First-principles data

Crystal, Symmetry, System, Functional, Result
zirconium titanium silicide ZrTiSi2, P21/m, "(0 1 0) slab, 5.6 Å film", LDA, density of states within about 0.2 eV of the Fermi level 0.522 states/eV per atom
fcc Cu, -, -, LDA, density of states within about 0.2 eV of the Fermi level 0.298 states/eV per atom; mean Fermi velocity 10.93 10⁵ m/s